Computed values

At the LAK + Boltzmann transport with a constant mean free path level, the yttrium nickel phosphide Y2Ni12P7 (space group #174) (structure optimized with r2SCAN) (remark: the same calculation in r2SCAN missed its lab check; so anisotropic that a polycrystal's value can lie far from the mean) shows a single-band carrier concentration at 295 K from the absolute value of the mean R_H of 1.23 ×10²² cm⁻³ and a μ_H/λ at 295 K (mean free path λ in nm) of 1.83 cm²/(V s).